DFT (r2SCAN) predicts that the La-Sc compound La₅Sc₄ in I4/mmm has a mean Bader basin volume V_Bader of La of 35.5 Å3 and a mean Bader basin volume V_Bader of Sc of 26.6 Å3.

DFT (r2SCAN) predicts that As1 Pd8 Te2 in C2/m has a mean Bader basin volume V_Bader of Pd of 16.5 Å3, a mean Bader basin volume V_Bader of As of 14.8 Å3 and a mean Bader basin volume V_Bader of Te of 19.3 Å3.